Formula & Space group & Case & Method & Remark & Emission width at 0 K (electron capture at charge 0) [eV] & Emission width at 0 K (hole capture at charge -1) [eV] \\
\hline
4H-SiC & P6$_3$mc & Rh substituting for Si, on the hexagonal site of Si, net spin 1 μB at charge 0 and 2 μB at charge -1 & DD-r2SCAN & such values missed their lab check & 0.38 & 0.37 \\